Simulation summary

AuTaO3 (space group R3c) by MPB, on r2SCAN+rVV10 with the gap of HSE06 → minimum waveguide pitch (two guides, λ = 633 nm) 649 nm
ZnAl2Te4 (space group I-4) by MPB, on r2SCAN with the gap of HSE06 → minimum waveguide pitch (two guides, λ = 633 nm) 578 nm
orthorhombic Bi2 Mo1 O6 (space group No. 29) by MPB, on r2SCAN with the gap of HSE06 → minimum waveguide pitch (two guides, λ = 633 nm) 726 nm
orthorhombic La1 N3 Nb2 O3 Sr1 (space group No. 26) by MPB, on r2SCAN with the gap of HSE06 → minimum waveguide pitch (two guides, λ = 633 nm) 630 nm